Q: What does DFT (r2SCAN) give for an Y substitutional on Sc in Lu$_{2}$ScAlO$_{6}$ (C2/m, No. 12) (site fraction 1/4)?
A: The substitution energy is 1.09 eV.

Q: What does PET-MAD-S 1.6+D3(BJ) (machine-learned potential) give for an Al substitutional on Pb in CaPb$_{4}$S$_{5}$ (I4/m, No. 87) (site fraction 1/12)?
A: The substitution energy is 0.11 eV.

Q: What does hybrid DFT (HSE06) give for a Sc substitutional on Ti in TiNi$_{2}$Si$_{6}$ (P$\bar{3}$m1, No. 164) (site fraction 1/4)?
A: The substitution energy is -0.27 eV.

Q: What does DFT (r2SCAN) give for a Bi substitutional on Sb in Cs$_{2}$SnSb$_{2}$ (C2/c, No. 15) (site fraction 1/12)?
A: The substitution energy is 0.22 eV.

Q: What does hybrid DFT (HSE06) give for Nb substituting for Ru in B2 TiRu (Pm-3m) (1 in 16)?
A: The substitution energy is 2.76 eV.

Task: estimate the BEEF-vdW result for an Ag substitutional on Ni (site 2 of 7) in CoNi$_{7}$Ge$_{4}$ (Pm, No. 6) (site fraction 1/14) (remark: doubtful: it includes the strain energy of another functional's geometry).
Answer: substitution energy 1.72 eV

Q: What does PET-OMat-S (machine-learned potential) give for a Na substitutional on Ca in CaAl$_{2}$O$_{4}$ (P2$_{1}$/m, No. 11) (site fraction 1/4)?
A: The substitution energy is 4.23 eV.

Q: What does optB88-vdW give for an As substitutional on N in La$_{2}$PtN$_{2}$ (I4/mmm, No. 139) (site fraction 1/10) (remark: doubtful: it includes the strain energy of another functional's geometry)?
A: The substitution energy is 2.03 eV.